SiO2 film on a relaxed Si0.25Ge0.75(001) substrate, Si atom (bonded to 1 Si at 2.37 Å and 3 Ge at 2.40 to 2.41 Å; 8.0 Å into the Si0.25Ge0.75 from the interface) in a stack; HSE06 hybrid DFT (remark: one small model of the interface; the alloy is an ordered stand-in); IAO-derived net atomic charge q(Si) in the ground state: 0.06 e
an extra K atom in amorphous Si2N2O, charge +1, Fermi level at mid-gap, mean over cells' lowest sites; r2SCAN meta-GGA (remark: not checked against measurements; a learned potential made the glass; the guest binds to a flaw of the glass in some cells; the glass settled further in some cells); formation energy in the K-rich limit (bulk K reference): -1.40 eV; solution energy referenced to the isolated K atom: -2.25 eV
a-In–Ga–Zn–O with cation ratio In:Ga:Zn = 4:1:1, Zn atom (bonded to 5 O; to 4 O without the defect; 3.31 Å from the defect) at an O vacancy (charge +2; the missing O was bonded to 2 In and 2 Ga; nearest metals Ga at 2.2 Å, In at 2.3 Å, In at 2.5 Å, Ga at 2.8 Å and Zn at 3.3 Å); r2SCAN meta-GGA (remark: such values missed their lab check; a learned potential made the glass; includes a lasting rearrangement of the glass); ⁶⁷Zn NMR quadrupolar coupling parameter C_Q: 22.7 MHz; η_Q: 0.64
Si(100) slab with F surface coverage of 16.9 atoms per square nanometre, built from the bare p(2×2) surface with buckled dimers, lateral cell area of 1.18 nm²; HSE06//r²SCAN+rVV10 (remark: a rebuilt layer, which a real surface needn't reach; r2SCAN+rVV10 missed its lab check on level shifts); modification-induced vacuum level shift, measured against the potential deep inside the slab: 1.40 eV
amorphous indium zinc oxide with an atomic In:Zn ratio of 1:5, O atom (bonded to 1 In and 3 Zn; 2.89 Å from the defect) (the higher in coupling of 2 such) at an O vacancy holding one H (charge +1; as H on metal; the missing O was bonded to 1 In and 4 Zn; nearest metals Zn at 1.8 Å, Zn at 2.2 Å, In at 2.2 Å, Zn at 2.6 Å and Zn at 2.7 Å); LAK on r²SCAN geometries (remark: such values missed their lab check; a learned potential made the glass); C_Q(¹⁷O): 1.79 MHz
amorphous In-Ga-Zn oxide (In:Ga:Zn = 10:1:1), O atom (bonded to 4 In; 2.65 Å from the defect) at an O vacancy holding one H (charge -1; as H on metal; the missing O was bonded to 3 In; nearest metals In at 2.1 Å, In at 2.2 Å, In at 2.3 Å, In at 2.6 Å and In at 3.6 Å); HSE06 on r²SCAN geometries (remark: such values missed their lab check; a learned potential made the glass; it may ionize in a larger cell; metals trap two of the electrons, and in HSE06 such forms are almost never as stable as charge +1); C_Q(¹⁷O): 2.09 MHz
reaction Ru(tmm)(CO)3* → Ru(CH2C(CH)CH2)(CO)3* + H* on Ru(0001) precovered with 1.9 tmm per nm², 1.59 nm² cell, tmm: trimethylenemethane; rev-vdW-DF2 (remark: this method missed its lab check on clean surfaces' barriers); forward activation barrier from the adsorbed reactant: 0.46 eV; transition-state energy referenced to the vapor-phase reactant: -2.75 eV; change in apparent activation energy relative to the clean surface, both measured from the gas phase: 0.29 eV
polar orthorhombic (Pca2_1) Hf0.5Zr0.5O2, Mg on 3.12% of cation sites, compensating O vacancies on 1.56% of O sites, uncompensated O vacancies on 3.12% of O sites, cell and ions relaxed to zero stress, single Zr16Hf15MgO61 SQS cell, single-domain state, 1 along the long axis, 3 along P measured from the fluorite phase; HSE06 hybrid DFT (remark: not checked against measurements); second-order elastic constant C44: 78 GPa; second-order elastic constant C55: 70 GPa; second-order elastic constant C66: 110 GPa
the transition state of the gas-phase reaction CoCp(CO)2 + Si(NH2)4 → Co(NHSi(NH2)3)(CO)2 + CpH, triplet path; second reactant: a molecular model of an amino group; surface modeled: silicon nitride; ωB97X-D3(BJ) (remark: another of the model's groups binds in the highest saddle, which may lie too low); r_H–C (forming bond): 1.29 Å; BO_Mayer(H–C) of the forming bond: 0.61
LaAg2Si2 [I4/mmm], r2SCAN-relaxed structure; r2SCAN meta-GGA; average Fermi velocity: 7.81 ×10⁵ m/s
CaRhIn4 [Pmma], r2SCAN structure, axes b < c < a; r²SCAN+SOC; ballistic-limit conductance per cross-sectional area, current crossing the (001) plane: 0.213 ×10¹⁵ S/m²; ballistic-limit conductance per cross-sectional area, current crossing the (100) plane: 0.193 ×10¹⁵ S/m²; ballistic-limit conductance per cross-sectional area, current crossing the (010) plane: 0.317 ×10¹⁵ S/m²; ballistic-limit conductance per cross-sectional area, current crossing the (110) plane: 0.296 ×10¹⁵ S/m²; ballistic-limit conductance per cross-sectional area, current crossing the (101) plane: 0.215 ×10¹⁵ S/m²; ballistic-limit conductance per cross-sectional area, current crossing the (011) plane: 0.304 ×10¹⁵ S/m²
reaction C2F4(g) + e⁻ → C2F3⁺(g) + F(g) + 2e⁻, parent molecule: tetrafluoroethylene; PBE0-D3(BJ)//ωB97X-D3(BJ) (remark: a ground state's spin is unsure); thermodynamic threshold (T = 0 K): 15.18 eV
gaseous WCp(NO), name: (cyclopentadienyl)(nitrosyl)tungsten; ωB97M-V//ωB97X-D3(BJ); rms radius of the added electron's orbital at the anion equilibrium geometry: 2.1 Å
the gas-phase dissociative ionization e⁻ + ZrCl(OEt) → Zr(OEt) + Cl⁺ + 2 e⁻; ωB97M-V//ωB97X-D3(BJ) (remark: not checked against measurements; a ground state's spin is unsure); thermodynamic threshold (T = 0 K): 18.07 eV
substrate-free ultrathin film of anatase-type TiO2 (parent space group I41/amd, (001) orientation, 6 cation layers), 2×2 cell, with 1 × (O replaced by 2 Cl) on each face per 57 Å² cell; r²SCAN+rVV10 (remark: not checked against measurements); average bond distance of surface chlorine coordinated by 1 cation: 2.24 Å; avg. Bader charge of surface Cl (1-fold cation-coordinated): -0.57 e; mean surface M–(μ_2-Cl) bond distance: 2.47 Å; mean Bader charge q_B of μ_2-Cl at the surface: -0.63 e; mean surface M–(μ_2-O) bond distance: 1.88 Å; mean Bader charge q_B of μ_2-O at the surface: -1.06 e
ring cleavage of surface-bound cyclo[CCHCHCHCH] to give the open-chain species CHCHCHCCH* on Cu(111); harmonic transition-state theory on RPBE//rev-vdW-DF2; log10 of the forward rate constant in s⁻¹ at 200 °C: -6.6; log10 of the forward rate constant in s⁻¹ at 300 °C: -3.2; log10 of the forward rate constant in s⁻¹ at 400 °C: -0.7; log10(k_rev/s⁻¹) at 300 °C: 2.5